First-principles data

Compound & System & Method & Result \\
\hline
first intermediate in the aqueous cleavage of the Ge-O bond of GeF3-OSi(OH)3 (a cluster model of a silicate of Ge) by F⁻ & 3 further explicit waters, etchant at 1 mol/L, associative path; at this point: adduct & B3LYP-D4/C-PCM & germanium–oxygen separation along the bond to the leaving group 1.766 Å \\
transition state 1 in the aqueous-phase Ge–O scission of the GeO$_{2}$ model cluster Ge(OGeH$_{3}$)$_{2}$(OH)-OGeH$_{3}$ by HF & 3 further explicit waters, etchant at 1 mol/L, associative path; at this point: Ge-F forms & B3LYP-D4/C-PCM & germanium–oxygen separation along the bond to the leaving group 1.778 Å; absolute value of the imaginary frequency 122 cm-1; incipient Ge–F bond length 2.461 Å; angle of the bond being formed to the leaving-group bond 82 ° \\
second intermediate in the aqueous cleavage of the Ge-O bond of Ge(GeH3)2(OH)-OGeH3 (a cluster model of germanium's native oxide) by H2O2 (keeping its O-O bond) & 3 further explicit waters, etchant at 1 mol/L, associative path; at this point: adduct & B3LYP-D4/C-PCM & germanium–oxygen separation along the bond to the leaving group 1.951 Å \\
the first intermediate in the aqueous cleavage of the Ge-O bond of Ge(OH)3-OSiH3 (a cluster model of SiGe's oxide) by H3PO4 & 4 further explicit waters, etchant at 1 mol/L, associative path; at this point: adduct & B3LYP-D4/C-PCM & germanium–oxygen separation along the bond to the leaving group 1.844 Å \\
transition state 1 for breaking the Ge–O bond of the GeO$_{2}$ model cluster Ge(OGeH$_{3}$)(OH)$_{2}$–OGeH$_{3}$ by H$_{2}$O$_{2}$ in aqueous solution, with the O–O bond of H$_{2}$O$_{2}$ staying intact & 3 further explicit waters, etchant at 1 mol/L, associative path; at this point: Ge-O forms and H transfer & B3LYP-D4/C-PCM & germanium–oxygen separation along the bond to the leaving group 1.798 Å; absolute value of the imaginary frequency 376 cm-1; incipient Ge–O bond length 2.040 Å; angle of the bond being formed to the leaving-group bond 88 ° \\
the intermediate in the aqueous cleavage of the Ge-O bond of Ge(OH)3-OGe(OH)3 (a cluster model of GeO2) by HF2⁻ & no further explicit waters, etchant at 1 mol/L, associative path; at this point: adduct & B3LYP-D4/C-PCM & germanium–oxygen separation along the bond to the leaving group 1.861 Å; length of the new Ge-F bond 1.868 Å; angle θ between the newly formed bond and the bond to the leaving group (LG) 178 ° \\